Formula, Space group, Case, Method, Remark, Result, experimental value
wurtzite CdS, -, under uniaxial strain of +2% in the [0001] direction, Stillinger-Weber (force field), -, total energy per atom referenced to zero strain 3.393 meV/atom; stress along the uniaxial loading direction (positive for tension) 2.190 GPa, -
Zr4AlSiN2, P-6m2, -, r²SCAN+rVV10, -, "near-Fermi-level density of states (DOS, window half-width ≈ 0.2 eV) 0.374 states/eV per atom", -
hexagonal SrIr3B2, P6/mmm, -, HSE06, -, cell volume per atom 13.5 Å3/atom, -
monoclinic CrCuTe4, P2/m, under biaxial strain of +1.5% in the (100) plane, PBEsol, -, "near-Fermi-level density of states (DOS, window half-width ≈ 0.2 eV) 0.408 states/eV per atom; spin polarization near EF -30.91 %; maximum site-projected spin moment 2.718 Bohr magnetons; total energy per atom referenced to zero strain 2.929 meV/atom; average in-plane normal stress (+ tensile, − compressive) 1.239 GPa", -
tetragonal Zr3Sc3Ru2Pd4, I4/mmm, -, PBEsol, -, ρ 8.294 g/cm³; average nearest-neighbor distance ⟨dNN⟩ 2.805 Å; lattice constant a 4.562 Å; lattice parameter c 19.94 Å; average Pd-site bond length (8 nearest neighbors) 2.846 Å, -
KC2N2I, C2/m, -, PET-OMAD-S (machine-learned potential), -, cell volume per atom 25.1 Å3/atom, -
α-Si3N4, -, -, r²SCAN+D3(BJ)-ATM, -, one-third of the trace of the high-frequency dielectric tensor 4.016; long-wavelength index of refraction (isotropic average) 2.004; optical birefringence (extraordinary minus ordinary) -0.013, "refractive index 2.1 (α, single crystal); Si3N4 (amorphous): electronic permittivity 3.8"
tetragonal Rh2PtAl3, P4/mmm, -, LAK, -, "near-Fermi-level density of states (DOS, window half-width ≈ 0.2 eV) 0.417 states/eV per atom", -
tetragonal WRu2In, P4/mmm, -, HSE06, -, elastic modulus C13 156.6 GPa; elastic modulus C33 231.4 GPa; elastic modulus C44 102.6 GPa; ν_VRH 0.308; polycrystalline longitudinal elastic wave velocity vl 4.676 km s⁻¹; polycrystalline shear wave velocity 2.463 km s⁻¹, -
trigonal CsGaSbH, P3m1, -, PBEsol, doubtful, static dielectric constant ε0 14.2, -
tetragonal NaLiSeO4, I-4, -, LDA, -, computed minimum direct band gap 4.325 eV, -
orthorhombic SnSi3C2Ge2, Pmm2, -, r2SCAN, -, "near-Fermi-level density of states (DOS, window half-width ≈ 0.2 eV) 0.292 states/eV per atom", -